Calculated properties

We ran r2SCAN+rVV10 on RbGa2Al5O2N6 (I-4m2) and found that its crystallographic density Dx is 4.30 g/cm³, its signed distance to the hull of all other phases (positive above) is 72 meV per atom and its cohesive energy is 5.41 eV atom⁻¹.

When AgZnAl (P-3m1) is calculated with r2SCAN, the crystallographic density Dx is 7.02 g/cm³, the signed distance to the hull of all other phases (positive above) is 42 meV per atom, the cohesive energy is 2.64 eV atom⁻¹ and the density of states at the Fermi level is 0.27 per eV per atom.

We ran r2SCAN on CaO (P4/mmm) and found that its crystallographic density Dx is 3.18 g/cm³ and its cohesive energy is 5.60 eV atom⁻¹. Experiment gives CaO (cubic, Fm-3m) a cohesive energy of 5.5 eV per atom (atomization enthalpy at 298 K, thermochemical cycle). Experiment gives CaO (lime, cubic, Fm-3m) a density of 3.4 g/cm³.

When Ba4Te3 (R-3m) is calculated with r2SCAN+rVV10, the crystallographic density Dx is 4.59 g/cm³ and the cohesive energy is 4.10 eV atom⁻¹.

When Bi4V2W2O17 (P1) is calculated with r2SCAN+U, the crystallographic density Dx is 7.37 g/cm³ and the signed distance to the hull of all other phases (positive above) is 39 meV per atom.

When Gd3Al4SiO11N (F222) is calculated with r2SCAN, the crystallographic density Dx is 6.00 g/cm³, the signed distance to the hull of all other phases (positive above) is 36 meV per atom and the cohesive energy is 6.65 eV atom⁻¹.

We ran r2SCAN+rVV10 on Bi8Mo7Se14S12 (P3) and found that its crystallographic density Dx is 6.27 g/cm³, its signed distance to the hull of all other phases (positive above) is 16 meV per atom and its cohesive energy is 4.01 eV atom⁻¹.

When In2SiO4 (Fd-3m) is calculated with r2SCAN, the crystallographic density Dx is 6.02 g/cm³, the signed distance to the hull of all other phases (positive above) is 353 meV per atom and the cohesive energy is 4.82 eV atom⁻¹.

We ran PBEsol on Rb3Y18Sn4Se17 (C2/m) and found that its crystallographic density Dx is 5.58 g/cm³, its signed distance to the hull of all other phases (positive above) is 15 meV per atom and its density of states at the Fermi level is 0.28 per eV per atom.

When K2NaSbO4 (P2/c) is calculated with r2SCAN, the crystallographic density Dx is 4.12 g/cm³, the signed distance to the hull of all other phases (positive above) is 24 meV per atom and the cohesive energy is 3.83 eV atom⁻¹.

When Pt2B (Pnnm) is calculated with r2SCAN, the crystallographic density Dx is 16.95 g/cm³, the cohesive energy is 6.14 eV atom⁻¹ and the density of states at the Fermi level is 0.205 per eV per atom.

When Zr8B5AsN4 (R-3m) is calculated with r2SCAN, the crystallographic density Dx is 6.78 g/cm³, the signed distance to the hull of all other phases (positive above) is 78 meV per atom, the cohesive energy is 6.87 eV atom⁻¹ and the density of states at the Fermi level is 0.26 per eV per atom.

We ran r2SCAN on PbSiO4 (I4_1/amd) and found that its crystallographic density Dx is 7.13 g/cm³, its signed distance to the hull of all other phases (positive above) is 131 meV per atom and its cohesive energy is 5.00 eV atom⁻¹.

We ran HSEsol on Ag4Cd8In4TeSe15 (Pm) and found that its crystallographic density Dx is 5.77 g/cm³ and its signed distance to the hull of all other phases (positive above) is 5 meV per atom.

We ran r2SCAN on ScTaW2C4 (Pnnm) and found that its crystallographic density Dx is 12.28 g/cm³, its signed distance to the hull of all other phases (positive above) is 34 meV per atom, its cohesive energy is 7.77 eV atom⁻¹ and its density of states at the Fermi level is 0.10 per eV per atom.

When Y5Ni2IF (I4/mcm) is calculated with r2SCAN, the crystallographic density Dx is 5.59 g/cm³, the signed distance to the hull of all other phases (positive above) is 146 meV per atom, the cohesive energy is 4.51 eV atom⁻¹ and the density of states at the Fermi level is 0.64 per eV per atom.

We ran r2SCAN on Ti2VSn2C2 (P-3m1) and found that its crystallographic density Dx is 6.61 g/cm³, its signed distance to the hull of all other phases (positive above) is 99 meV per atom, its cohesive energy is 5.67 eV atom⁻¹ and its density of states at the Fermi level is 0.48 per eV per atom.

We ran r2SCAN on Y5Ga4 (Pnma) and found that its crystallographic density Dx is 5.36 g/cm³, its signed distance to the hull of all other phases (positive above) is 11 meV per atom, its cohesive energy is 4.24 eV atom⁻¹ and its density of states at the Fermi level is 0.85 per eV per atom.

We ran r2SCAN on HfTi5N4 (C2/m) and found that its crystallographic density Dx is 6.68 g/cm³, its signed distance to the hull of all other phases (positive above) is 78 meV per atom, its cohesive energy is 6.49 eV atom⁻¹ and its density of states at the Fermi level is 0.51 per eV per atom.

We ran PBEsol on ilmenite CdTiO3 (R-3) and found that its crystallographic density Dx is 5.92 g/cm³ and its signed distance to the hull of all other phases (positive above) is -22 meV per atom. Experimentally, it has a density of 5.8 g/cm³ (ilmenite).

When ZrAs2 (P4/nmm) is calculated with r2SCAN, the crystallographic density Dx is 6.92 g/cm³, the signed distance to the hull of all other phases (positive above) is 25 meV per atom, the cohesive energy is 4.74 eV atom⁻¹ and the density of states at the Fermi level is 0.34 per eV per atom.

When KAuIn2SeS3 (P3m1) is calculated with r2SCAN+rVV10, the crystallographic density Dx is 5.47 g/cm³, the signed distance to the hull of all other phases (positive above) is 38 meV per atom and the cohesive energy is 3.54 eV atom⁻¹.

We ran r2SCANh on Cu16InB15Se16S16 (P1) and found that its crystallographic density Dx is 5.03 g/cm³.

We ran r2SCAN on SiC (P3m1) and found that its crystallographic density Dx is 3.16 g/cm³, its signed distance to the hull of all other phases (positive above) is 130 meV per atom and its cohesive energy is 6.31 eV atom⁻¹. Experimentally, SiC (phase not stated) has a density of 3.16 g/cm³ (ceramic, 293 K, sintered) and a cohesive energy of 1230 kJ/mol (enthalpy of atomization).